amorphous InGaZnO_x (In/Ga/Zn molar ratio 2/1/3), O atom (bonded to 1 Ga and 3 Zn at 1.84 to 2.20 Å), defect-free, quenched sample 5
functional: HSE06 on r2SCAN geometries
remark: such values missed their lab check; a learned potential made the glass; the sign means little, as η is near 1
¹⁷O quadrupole coupling C_Q (eQV_zz/h): 1.92 MHz

amorphous InGaZnO_x (In/Ga/Zn molar ratio 3/2/1), O atom (bonded to 4 In at 2.17 to 2.23 Å), defect-free, quenched sample 8
functional: DFT (r2SCAN)
remark: such values missed their lab check; a learned potential made the glass
¹⁷O quadrupole coupling C_Q (eQV_zz/h): -2.13 MHz
quadrupole asymmetry parameter η: 0.18

amorphous InGaZnO_x (In/Ga/Zn molar ratio 5/1/3), O atom (bonded to 2 In and 2 Zn at 2.01 to 2.23 Å), defect-free, quenched sample 5
functional: HSE06 on r2SCAN geometries
remark: such values missed their lab check; a learned potential made the glass
¹⁷O quadrupole coupling C_Q (eQV_zz/h): 3.07 MHz

amorphous In-Ga-Zn oxide (In:Ga:Zn = 1:4:1), O atom (bonded to 2 In, 1 Ga and 1 Zn; 3.31 Å from the defect) at an O vacancy (charge +2; the missing O was bonded to 2 Ga and 1 Zn; nearest metals Ga at 1.9 Å, Zn at 2.1 Å, Ga at 2.6 Å, Ga at 3.4 Å and Ga at 3.4 Å)
functional: DFT (r2SCAN)
remark: such values missed their lab check; a learned potential made the glass; includes a lasting rearrangement of the glass
¹⁷O quadrupole coupling C_Q (eQV_zz/h): 4.78 MHz
quadrupole asymmetry parameter η: 0.40

a-Ga-Zn-O (cation ratio Ga:Zn = 1:1), O atom (bonded to 2 Ga and 1 Zn; 3.13 Å from the defect) at interstitial H (charge +1; as a hydroxyl; nearest metals Ga at 2.4 Å, Zn at 2.6 Å, Ga at 2.7 Å, Zn at 2.9 Å and Ga at 3.1 Å)
functional: HSE06 on r2SCAN geometries
remark: such values missed their lab check; a learned potential made the glass
¹⁷O quadrupole coupling C_Q (eQV_zz/h): 5.17 MHz

a-In-Ga-O (cation ratio In:Ga = 3:1), O atom (bonded to 2 In and 1 Ga; 3.54 Å from the defect) at interstitial H (charge -1; as a hydroxyl; nearest metals Ga at 2.7 Å, Ga at 2.7 Å, In at 2.8 Å, In at 2.8 Å and Ga at 3.2 Å)
functional: DFT (r2SCAN)
remark: such values missed their lab check; a learned potential made the glass; metals trap two of the electrons, and in HSE06 such forms are almost never as stable as charge +1; includes a lasting rearrangement of the glass
¹⁷O quadrupole coupling C_Q (eQV_zz/h): 4.72 MHz
quadrupole asymmetry parameter η: 0.48

a-Ga-Zn-O (cation ratio Ga:Zn = 5:1), O atom (bonded to 1 Ga and 2 Zn; 3.15 Å from the defect) at interstitial H (charge +1; as a hydroxyl; nearest metals Ga at 2.4 Å, Ga at 2.4 Å, Ga at 2.5 Å, Ga at 2.9 Å and Zn at 3.1 Å)
functional: DFT (r2SCAN)
remark: such values missed their lab check; a learned potential made the glass
¹⁷O quadrupole coupling C_Q (eQV_zz/h): 4.90 MHz
quadrupole asymmetry parameter η: 0.65

a-In-Zn-O (cation ratio In:Zn = 5:1), O atom (bonded to 2 In and 2 Zn; 3.53 Å from the defect) at an O vacancy holding one H (charge +1; as H on metal; the missing O was bonded to 4 In; nearest metals In at 2.0 Å, In at 2.3 Å, In at 2.5 Å, In at 2.9 Å and Zn at 3.4 Å)
functional: HSE06 on r2SCAN geometries
remark: such values missed their lab check; a learned potential made the glass
¹⁷O quadrupole coupling C_Q (eQV_zz/h): 3.05 MHz

amorphous In-Ga oxide (In:Ga = 1:2), O atom (bonded to 1 In and 2 Ga; 3.88 Å from the defect) at interstitial H (charge +1; as a hydroxyl; nearest metals Ga at 2.4 Å, In at 2.8 Å, Ga at 2.8 Å, In at 3.0 Å and Ga at 3.1 Å)
functional: HSE06 on r2SCAN geometries
remark: such values missed their lab check; a learned potential made the glass
¹⁷O quadrupole coupling C_Q (eQV_zz/h): 6.27 MHz

amorphous InGaZnO_x (In/Ga/Zn molar ratio 2/1/2), O atom (bonded to 2 In and 1 Ga at 1.85 to 2.16 Å), defect-free, quenched sample 6
functional: DFT (r2SCAN)
remark: such values missed their lab check; a learned potential made the glass
¹⁷O quadrupole coupling C_Q (eQV_zz/h): 4.56 MHz
quadrupole asymmetry parameter η: 0.48

amorphous In-Zn oxide (In:Zn = 1:5), O atom (bonded to 4 Zn at 1.94 to 2.02 Å) (the lower in coupling of 2 such), defect-free, quenched sample 4
functional: DFT (r2SCAN)
remark: such values missed their lab check; a learned potential made the glass
¹⁷O quadrupole coupling C_Q (eQV_zz/h): -1.52 MHz
quadrupole asymmetry parameter η: 0.52

a-In-Zn-O (cation ratio In:Zn = 1:2), O atom (bonded to 1 In and 3 Zn; 3.25 Å from the defect) at an O vacancy (charge +2; the missing O was bonded to 1 In and 3 Zn; nearest metals Zn at 2.1 Å, Zn at 2.3 Å, In at 2.6 Å, Zn at 2.9 Å and Zn at 2.9 Å)
functional: DFT (r2SCAN)
remark: such values missed their lab check; a learned potential made the glass
¹⁷O quadrupole coupling C_Q (eQV_zz/h): -1.93 MHz
quadrupole asymmetry parameter η: 0.72

amorphous In-Ga oxide (In:Ga = 2:1), O atom (bonded to 3 In and 1 Ga; 2.98 Å from the defect) at an O vacancy (charge 0; the missing O was bonded to 1 In and 2 Ga; nearest metals In at 1.8 Å, Ga at 1.8 Å, Ga at 2.7 Å, Ga at 3.0 Å and In at 3.6 Å)
functional: LAK on r2SCAN geometries
remark: such values missed their lab check; a learned potential made the glass; the structure isn't a minimum in HSE06; it may ionize in a larger cell; the sign means little, as η is near 1
¹⁷O quadrupole coupling C_Q (eQV_zz/h): -2.22 MHz

amorphous In2O3, O atom (bonded to 4 In; 3.21 Å from the defect) at two interstitial H from a split H2 (charge 0; as one H on metal and a hydroxyl; the metals nearest to either H are In at 1.7 Å, In at 2.7 Å, In at 2.8 Å, In at 2.9 Å and In at 3.2 Å)
functional: DFT (r2SCAN)
remark: such values missed their lab check; a learned potential made the glass; includes a lasting rearrangement of the glass
¹⁷O quadrupole coupling C_Q (eQV_zz/h): -1.66 MHz
quadrupole asymmetry parameter η: 0.57

a-In-Ga-O (cation ratio In:Ga = 1:5), O atom (bonded to 1 In and 2 Ga at 1.82 to 2.21 Å) (the highest in coupling of 3 such), defect-free, quenched sample 6
functional: HSE06 on r2SCAN geometries
remark: such values missed their lab check; a learned potential made the glass
¹⁷O quadrupole coupling C_Q (eQV_zz/h): 6.24 MHz

amorphous Ga2O3, O atom (bonded to 3 Ga; 3.29 Å from the defect) at an O vacancy holding two H (charge +2; as one H on metal and a hydroxyl; the missing O was bonded to 3 Ga; nearest metals Ga at 1.7 Å, Ga at 2.1 Å, Ga at 2.9 Å, Ga at 3.3 Å and Ga at 3.4 Å)
functional: HSE06 on r2SCAN geometries
remark: such values missed their lab check; a learned potential made the glass
¹⁷O quadrupole coupling C_Q (eQV_zz/h): 3.16 MHz

a-In-Zn-O (cation ratio In:Zn = 2:1), O atom (bonded to 1 In and 3 Zn at 1.99 to 2.15 Å), defect-free, quenched sample 5
functional: DFT (r2SCAN)
remark: such values missed their lab check; a learned potential made the glass
¹⁷O quadrupole coupling C_Q (eQV_zz/h): -3.21 MHz
quadrupole asymmetry parameter η: 0.47

amorphous Ga-Zn oxide (Ga:Zn = 1:5), O atom (bonded to 1 Ga and 2 Zn; to 1 Ga and 3 Zn without the defect; 2.87 Å from the defect) at an O vacancy (charge 0; the missing O was bonded to 1 Ga and 2 Zn; nearest metals Zn at 1.6 Å, Zn at 1.6 Å, Ga at 1.6 Å, Zn at 3.2 Å and Zn at 3.4 Å)
functional: HSE06 on r2SCAN geometries
remark: such values missed their lab check; a learned potential made the glass; the sign means little, as η is near 1
¹⁷O quadrupole coupling C_Q (eQV_zz/h): 4.74 MHz

amorphous InGaZnO_x (In/Ga/Zn molar ratio 2/3/1), O atom (neighbours Zn at 2.01 Å (which has 3 O), In at 2.12 Å (5 O), In at 2.15 Å (6 O), In at 2.30 Å (6 O); 2.71 Å from the defect) at an O vacancy (charge 0; the missing O was bonded to 2 In, 1 Ga and 1 Zn; nearest metals Zn at 1.6 Å, Ga at 1.7 Å, In at 2.4 Å, In at 2.6 Å and In at 3.5 Å)
functional: HSE06 on r2SCAN geometries
remark: such values missed their lab check; a learned potential made the glass
¹⁷O quadrupole coupling C_Q (eQV_zz/h): 2.66 MHz
quadrupole asymmetry parameter η: 0.71

a-In-Zn-O (cation ratio In:Zn = 1:3), O atom (bonded to 4 Zn; 3.46 Å from the defect) at an O vacancy holding one H (charge -1; as H on metal; the missing O was bonded to 1 In and 3 Zn; nearest metals Zn at 1.9 Å, Zn at 2.1 Å, Zn at 2.1 Å, In at 2.2 Å and Zn at 3.1 Å)
functional: HSE06 on r2SCAN geometries
remark: such values missed their lab check; a learned potential made the glass; it may ionize in a larger cell; metals trap two of the electrons, and in HSE06 such forms are almost never as stable as charge +1
¹⁷O quadrupole coupling C_Q (eQV_zz/h): -3.55 MHz

amorphous InGaZnO4 (cooled at 270 K/ps), O atom (bonded to 2 In and 1 Zn; to 2 In and 1 Ga without the defect; 2.59 Å from the defect) at an O vacancy with one H 4.0 Å away (charge -1; as H on metal; the missing O was bonded to 2 In and 1 Ga; the metals nearest to the vacant site are Zn at 1.7 Å, In at 2.0 Å, In at 2.5 Å, Zn at 3.0 Å and Ga at 3.5 Å)
functional: HSE06 on r2SCAN geometries
remark: such values missed their lab check; a learned potential made the glass; it may ionize in a larger cell; metals trap two of the electrons, and in HSE06 such forms are almost never as stable as charge +1; the sign means little, as η is near 1
¹⁷O quadrupole coupling C_Q (eQV_zz/h): 2.60 MHz

a-Ga-Zn-O (cation ratio Ga:Zn = 1:2), O atom (bonded to 3 Ga and 1 Zn at 1.87 to 2.23 Å), defect-free, quenched sample 6
functional: DFT (r2SCAN)
remark: such values missed their lab check; a learned potential made the glass
¹⁷O quadrupole coupling C_Q (eQV_zz/h): 3.59 MHz
quadrupole asymmetry parameter η: 0.68

amorphous In-Ga-Zn oxide (In:Ga:Zn = 1:3:6), O atom (bonded to 1 Ga and 2 Zn; 3.47 Å from the defect) at an O vacancy holding one H (charge -1; as H on metal; the missing O was bonded to 1 Ga and 3 Zn; nearest metals Zn at 1.7 Å, Ga at 1.8 Å, Zn at 2.1 Å, Zn at 2.1 Å and Ga at 3.4 Å)
functional: HSE06 on r2SCAN geometries
remark: such values missed their lab check; a learned potential made the glass; it may ionize in a larger cell; metals trap two of the electrons, and in HSE06 such forms are almost never as stable as charge +1
¹⁷O quadrupole coupling C_Q (eQV_zz/h): 4.72 MHz

a-Ga-Zn-O (cation ratio Ga:Zn = 2:1), O atom (bonded to 1 Ga and 2 Zn at 1.79 to 1.98 Å), defect-free, quenched sample 7
functional: DFT (r2SCAN)
remark: such values missed their lab check; a learned potential made the glass
¹⁷O quadrupole coupling C_Q (eQV_zz/h): -4.41 MHz
quadrupole asymmetry parameter η: 0.81